Simulation summary

* a free-standing (001) film of 6 cation layers cut from anatase (I41/amd) TiO2, bare: HSE06 on r²SCAN+rVV10 geometries (remark: not checked against measurements) surface energy (mean of both faces) 1.10 J m⁻², absolute electrostatic potential energy difference between the vacuum regions on either side of the slab 0.00 eV